Task: estimate the PET-MAD (a learned potential) result for a Σ11(332) CSL boundary in W decorated with P in interstice 2 and O in interstice 3.
Answer: segregation energy per defect -2.62 eV, boundary energy -1.21 J/m² and excess volume 0.856 Å

Task: estimate the OrbMol (a learned potential, on PBE0 structures) result for the insertion reaction Al(CH<sub>3</sub>) + H<sub>3</sub>Si–Cl → H<sub>3</sub>Si–Al(CH<sub>3</sub>)–Cl.
Answer: binding energy of the complex 12.03 kJ/mol, insertion barrier 33.16 kJ/mol and reaction energy -181.59 kJ/mol

Q: What does OrbMol (a learned potential, on PBE0 structures) give for the SiH<sub>2</sub> + H<sub>3</sub>C–SnH<sub>3</sub> insertion reaction?
A: The insertion barrier is 3.27 kJ/mol and the reaction energy is -252.64 kJ/mol.

Task: estimate the PET-MAD (a learned potential) result for a Σ17(410) grain boundary in Cu with S at interstitial sites 1 and 3.
Answer: segregation energy per defect -1.04 eV and excess volume 1.50 Å

Q: What does PET-MAD (a learned potential, unrelaxed) give for Ga for Si in plane 1 (site 1, with 1 Ti, 1 Ge and 2 Si as neighbours) at a contact of amorphous Ti0.50(Si,Ge)0.50 on Si0.5Ge0.5, sample 3?
A: The segregation energy from the bulk is 0.112 eV.

Task: estimate the PET-MAD (a learned potential, unrelaxed) result for a-Hf<sub>0.50</sub>Si<sub>0.50</sub>/Si interface model 4 with In_Si in plane 3 (site 3, 4 Si in the first shell).
Answer: segregation energy from the bulk -0.222 eV

Q: What does OrbMol (a learned potential, on PBE0 structures) give for the insertion of Al(CH3) into H3Si-SiH3?
A: The insertion barrier is 105.92 kJ/mol, the reaction energy is -100.39 kJ/mol and the singlet-triplet gap of the attacker is 135.27 kJ/mol.

Task: estimate the r²SCAN (PySCF) result for the insertion of AlH into H3SiH2Si-AsH2.
Answer: binding energy of the complex 33.47 kJ/mol, insertion barrier 1.27 kJ/mol and reaction energy -173.24 kJ/mol

Task: estimate the PET-MAD (a learned potential) result for the Si⁴⁺–O–Si⁴⁺ diffusion path of platinum across site 5 (Si–O–Si = 125°) in a-SiO<sub>2</sub> structure A.
Answer: energy change in the hop 0.472 eV and migration barrier 1.52 eV

Q: What does r2SCAN meta-GGA give for the Sb-doped a-Ti<sub>0.50</sub>Si<sub>0.50</sub>/Si contact (wide sample 10, dopant on Si site 10 in the film, next to 4 Ti + 3 Si)?
A: The volume added by the dopant is 9.01 Å³, the energy left once the dopant is taken out is 0.00024 eV and the volume change left once the dopant is taken out, in size is 0.028 Å³.

Q: What does HSE06 (our DFT code, unrelaxed) give for P for Si in plane 3 (site 1, with 4 Si as neighbours) at a contact of amorphous Ti0.50Si0.50 on Si, wide sample 1?
A: The segregation energy from the bulk is -0.308 eV and the shift of the electron barrier is -0.240 eV.

Q: What does BEEF-vdW (Quantum ESPRESSO, free layers: 2, k points: 12, layers: 4) give for oxygen on Ti(0001)?
A: The O adsorption energy at 1/4 ML is -5.88 eV, the O adsorption energy from 1/4 to 1/2 ML is -5.54 eV, the change in work function at 1/4 ML is -0.08 eV and the upright O vibration at 1/4 ML is 453 cm⁻¹.

Task: estimate the r²SCAN (VASP, relaxed, spin orbit: False) result for tin replacing silicon at site 2 (surrounded by 1 Hf and 4 Si) in atomic plane 2 of sample 3 of an amorphous Hf<sub>0.50</sub>Si<sub>0.50</sub> contact on silicon.
Answer: segregation energy from the bulk -0.284 eV, shift of the electron barrier 0.129 eV and volume added by the dopant 10.1 Å³

Task: estimate the r²SCAN (VASP, relaxed) result for a-Ti<sub>0.33</sub>Si<sub>0.67</sub>/Si interface model 2 with In_Si in plane 2 (site 1, 4 Si in the first shell).
Answer: segregation energy from the bulk -0.516 eV, shift of the electron barrier 0.0894 eV and volume added by the dopant 9.03 Å³

Task: estimate the PET-MAD (a learned potential, unrelaxed) result for arsenic replacing silicon at site 1 (surrounded by 1 Mo and 4 Si) in atomic plane 1 of sample 1 of an amorphous Mo<sub>0.33</sub>Si<sub>0.67</sub> contact on silicon.
Answer: segregation energy from the bulk 0.171 eV

Task: estimate the PET-OMATPES (a learned potential) result for the Co Σ5(210) grain boundary with H at interstitial site 1.
Answer: segregation energy per defect -0.188 eV, boundary energy 1.28 J/m² and excess volume 0.374 Å

Q: What does HSE06 hybrid DFT give for Bi hopping along Si⁰-Si³⁺-O at a Si(001)/SiO2 interface, model B (entry 5: Si-Si 2.34 Å, Si-O-Si 137°) at +4.0% strain?
A: The formation energy relative to the atom in crystalline Si is 0.208 eV and the migration barrier is 1.37 eV.

Q: What does CCSD(T) at the basis limit give for the H<sub>3</sub>Si-OSiH<sub>3</sub> + HF + CH<sub>3</sub>OH reaction?
A: The barrier is 0.136 eV and the reaction energy is -0.179 eV.

Q: What does HSE06 + spin-orbit coupling give for Se for Si in plane 5 (site 1, with 2 Ge and 2 Si as neighbours) at a contact of amorphous Ti0.50(Si,Ge)0.50 on Si0.5Ge0.5, sample 2?
A: The segregation energy from the bulk is -0.462 eV and the shift of the electron barrier is -0.617 eV.

Q: What does r²SCAN (CP2K, relaxed) give for B migration along the Si⁰-Si³⁺-O path at a rough Si(001)/SiO<sub>2</sub> interface under +6.0% strain (entry 19, Si-Si bond length 2.35 Å, Si-O-Si angle 140°)?
A: The formation energy relative to the atom in crystalline Si is 1.22 eV and the migration barrier is 1.88 eV.

Q: What does a tunnelling model on r²SCAN (VASP, relaxed) give for a-Co<sub>0.50</sub>Si<sub>0.50</sub>/Si interface model 2 with P_Si in plane 5 (site 3, 4 Si in the first shell)?
A: The log10 of the contact resistivity in Ω cm² is -9.50.

Q: What does r²SCAN (VASP) give for oxygen on a monolayer of V on Cu(111)?
A: The O adsorption energy at 1/4 ML is -4.98 eV, the O adsorption energy from 1/4 to 1/2 ML is -4.76 eV, the O adsorption energy from 1/2 to 1 ML is -3.41 eV and the upright O vibration at 1/4 ML is 537 cm⁻¹.

Task: estimate the HSE06 + spin-orbit coupling result for the Sb_Si defect coordinated to 1 Ge and 3 Si at site 1 in plane 4 of Si<sub>0.5</sub>Ge<sub>0.5</sub>/a-Ti<sub>0.50</sub>(Si,Ge)0.50 junction sample 21.
Answer: segregation energy from the bulk -0.516 eV and shift of the electron barrier -0.767 eV

Task: estimate the PET-MAD (a learned potential) result for the W Σ3(112) GB with interstitial P (site 1) and substitutional S (large-volume site) in a 3× supercell.
Answer: segregation energy per defect -1.28 eV and excess volume 0.750 Å